Calculations on monoclinic Ir3Te4S2 (C2/m) with r2SCAN yield an iridium 5d density of states at the Fermi energy per eV per iridium atom of 0.19, a tellurium 5s density of states at the Fermi energy per eV per tellurium atom of 0.016, a tellurium 5p density of states at the Fermi energy per eV per tellurium atom of 0.097 and a sulfur 3p density of states at the Fermi energy per eV per sulfur atom of 0.20. Calculations on rhombohedral Rb3TaTeSe3 (R3m) with r²SCAN+rVV10 yield an ab-plane effective electron mass of 1.6 m₀ and a m_e*[001] of 0.90 m₀. Calculations on rhombohedral CsZr2(AsO4)3 (R-3c) with r2SCAN yield a bulk modulus divided by modulus of rigidity of 2.20, a longitudinal sound velocity v_L of 5.94 km/s, a transverse sound velocity of 3.16 km/s, a Debye sound velocity v_D of 3.53 km/s, a Θ_D of 413 K and an amorphous limit of the lattice thermal conductivity of 1.1 W/(m K). Calculations on hexagonal K3LuSi2O7 (P6_3/mmc) with r2SCAN yield a calculated E_gap of 4.19 eV. With r²SCAN+rVV10, we obtain for monoclinic C10H16O3 (P2_1) a m*_DOS (electrons) of 11 m₀, an effective density of states for electrons at T = 300 K of 9.2e+20 cm^-3, a CB1–CB2 separation of 0.00 eV, a density-of-states mass m_d* for holes of 26 m₀, a N_v at 300 K of 3.4e+21 cm^-3 and an energy spacing of the two uppermost valence bands of 0.00 eV. Calculations on orthorhombic YCu (Cmcm) with r2SCAN yield an optical absorption per unit volume of a small spherical particle in water between 400 and 700 nm of 28 μm²/μm³ and an optical absorption per unit volume of a small spherical particle in water between 700 and 1350 nm of 5.7 μm²/μm³. With r2SCAN, we obtain for TiCuGaSi (P4/nmm) a mean atoms-in-molecules (AIM) basin volume for Ti of 10.4 Å3, a mean atoms-in-molecules (AIM) basin volume for Cu of 12.3 Å3, a mean atoms-in-molecules (AIM) basin volume for Ga of 16.7 Å3 and a mean atoms-in-molecules (AIM) basin volume for Si of 17.2 Å3. Calculations on YRhZn11 (C2/m) with r2SCAN yield a product of resistivity and electron mean free path along the least favourable axis of 17.8 ×10⁻¹⁶ Ω m². With r2SCAN, we obtain for hexagonal YGa2 (P6/mmm) a plasma frequency ω_p of 4.78 eV, a √⟨v_F²⟩ of 7.03 ×10⁵ m/s, a resistivity–mean free path product (ρλ) of 15.7 ×10⁻¹⁶ Ω m², a smallest intraband plasma frequency of 4.18 eV, a largest principal plasma frequency of 5.05 eV and a best-axis ρλ of 14.5 ×10⁻¹⁶ Ω m². Calculations on monoclinic BiMnSnO6 (Pc) with r²SCAN+U yield a compression modulus of 168 GPa. Calculations on ScZr2Ru4Al (R-3m) with r2SCAN yield an electric field gradient V_zz at Sc of 0.59 ×10²¹ V/m², a η of the EFG at Sc of 0.00, an absolute value of eQV_zz/h at the scandium nucleus of 3.12 MHz, a maximum scandium nuclear quadrupole resonance (NQR) frequency of 0.668 MHz, an electric field gradient V_zz at Zr of 0.50 ×10²¹ V/m² and a η of the EFG at Zr of 0.00. With r²SCAN+rVV10, we obtain for K2BaO2 (P-3m1) a m*_DOS (electrons) of 0.45 m₀, an effective density of states for electrons at T = 300 K of 7.5e+18 cm^-3, a CB1–CB2 separation of 2.42 eV, a valence-band hole effective mass of 5.7 m₀, a density-of-states mass m_d* for holes of 11 m₀ and a N_v at 300 K of 8.9e+20 cm^-3. With r²SCAN+rVV10, we obtain for orthorhombic La2SnP (Cmcm) a normalized first moment of the occupied Sn 5p projected density of states about E_F of -2.11 eV, a P 3p electron count per atom (filled states) of 3.8 and a normalized first moment of the occupied P 3p projected density of states about E_F of -2.23 eV. Calculations on iridium-193 Mössbauer spectra of cubic Ra2BiIrO6 (Fm-3m) with r2SCAN yield a chemical isomer shift of Ir relative to iridium metal of -0.32 mm/s. Calculations on SrTh(CN2)3 (R3) with r2SCAN yield a m* of holes parallel to the (001) plane of 3.4 m₀ and a hole effective mass along c of 0.85 m₀. With r2SCAN, we obtain for orthorhombic MnNi5Zn6 (Immm) an E_f of -0.23 eV/atom.